First-principles data

Cd2SnGeP4 (100) [I-4], 14.5-Å-thick slab
functional: DFT-PBEsol
specific surface energy: 0.73 J/m2

ScNi2Cu4 (101) [I4/mmm], 3.7-Å-thick slab
functional: DFT (LDA)
remark: doubtful: it includes the strain energy of another functional's geometry
specific surface energy: 2.22 J/m2

Ti2NbGe6 (001) [C222], 6.7-Å-thick slab
functional: PET-OMAD-S (machine-learned potential)
specific surface energy: 1.57 J/m2

CoSn4 [Ccce], (010) surface, 5.7 Å film
functional: DFT-PBEsol
specific surface energy: 0.58 J/m2

CoNi2Au3Sn6 [C2/m], (100) surface, 12.7 Å film
functional: HSE03
remark: doubtful: it includes the strain energy of another functional's geometry
specific surface energy: 1.14 J/m2

NiBiSe (001) [P213], 9.2-Å-thick slab
functional: PET-OMat-S (machine-learned potential)
specific surface energy: 0.39 J/m2

Hf2Ni2Au (100) [P4/mbm], 3.5-Å-thick slab
functional: PET-OMat-S (machine-learned potential)
specific surface energy: 1.88 J/m2

PtAg3 (010) [C2/m], 4.2-Å-thick slab
functional: DFT-r2SCAN
specific surface energy: 1.33 J/m2

Mg4La2IrRh (010) [Amm2], 8.3-Å-thick slab
functional: r2SCAN+SOC
remark: doubtful: it includes the strain energy of another functional's geometry
specific surface energy: 0.98 J/m2

YAuBi2 (100) [P4/nmm], 9.2-Å-thick slab
functional: optB86b-vdW
remark: doubtful: it includes the strain energy of another functional's geometry
specific surface energy: 0.86 J/m2

LaNi2GeN (100) [Cmcm], 5.5-Å-thick slab
functional: DFT-r2SCAN
specific surface energy: 1.74 J/m2

InGa4PAs4 (010) [Imm2], 8.1-Å-thick slab
functional: PBEsol+D3
remark: doubtful: it includes the strain energy of another functional's geometry
specific surface energy: 0.85 J/m2

uranium tetraaluminide (100) [Imma], 4.3-Å-thick slab
functional: DFT-PBEsol
remark: not the ground state
specific surface energy: 1.51 J/m2

ZrAu [P4/nmm], (001) surface, 12.6 Å film
functional: DFT-r2SCAN
specific surface energy: 2.23 J/m2

K4ZnSb2 [R-3m], (11-20) surface, 5.9 Å film
functional: r2SCAN+rVV10
specific surface energy: 0.28 J/m2

Ni2Al5 (001) [C2/c], 13.2-Å-thick slab
functional: HSE03
remark: doubtful: it includes the strain energy of another functional's geometry
specific surface energy: 1.71 J/m2

Mg5Pt3 [I4/mcm], (101) surface, 4.7 Å film
functional: DFT-HSE06
remark: doubtful: it includes the strain energy of another functional's geometry
specific surface energy: 1.10 J/m2

ScTi2PtN (100) [I4/mcm], 5.7-Å-thick slab
functional: r2SCAN+SOC
remark: doubtful: it includes the strain energy of another functional's geometry
specific surface energy: 2.03 J/m2

HfNb2Ge (001) [Cmcm], 6.1-Å-thick slab
functional: DFT-r2SCAN
specific surface energy: 2.38 J/m2

Ta2Pd (110) [Fmmm], 13.8-Å-thick slab
functional: DFT-PBEsol
specific surface energy: 2.73 J/m2

Fe4Pt5 (110) [I4/mmm], 17.0-Å-thick slab
functional: MEAM (force field)
specific surface energy: 2.49 J/m2

Ga4BNP4 (010) [Cm], 3.6-Å-thick slab
functional: WC
remark: doubtful: it includes the strain energy of another functional's geometry
specific surface energy: 0.59 J/m2

BeZn3S2Se2 [R3m], (11-20) surface, 5.7 Å film
functional: SG4
remark: doubtful: it includes the strain energy of another functional's geometry
specific surface energy: 0.46 J/m2

Mg2Rh3In [Cmmm], (100) surface, 11.0 Å film
functional: DFT-PBEsol
specific surface energy: 1.78 J/m2

La2NiAgZn (001) [P21/m], 6.9-Å-thick slab
functional: WC
remark: doubtful: it includes the strain energy of another functional's geometry
specific surface energy: 1.01 J/m2

LaIr4B4 (001) [P42/n], 7.9-Å-thick slab
functional: DFT-HSE06
remark: doubtful: it includes the strain energy of another functional's geometry
specific surface energy: 2.21 J/m2

Ga3B2P3Sb2 (11-20) [R3m], 3.8-Å-thick slab
functional: DFT (LDA)
remark: doubtful: it includes the strain energy of another functional's geometry
specific surface energy: 0.52 J/m2

WVO4 (010) [Pmn21], 9.4-Å-thick slab
functional: DFT-HSE06
remark: doubtful: it includes the strain energy of another functional's geometry
specific surface energy: 0.86 J/m2

Cu2HgSiSe2Te2 (110) [Fmm2], 5.9-Å-thick slab
functional: DFT-PBEsol
specific surface energy: 0.36 J/m2

Hf6C3N2O (100) [C2/m], 13.7-Å-thick slab
functional: SevenNet-0 (machine-learned potential)
specific surface energy: 1.58 J/m2

V5CoPt4 (110) [P4/mmm], 3.8-Å-thick slab
functional: DFT-r2SCAN
specific surface energy: 2.67 J/m2

Mo2Pd3 (101) [I4/mmm], 8.1-Å-thick slab
functional: MACE-MPA-0 (machine-learned potential)
specific surface energy: 2.00 J/m2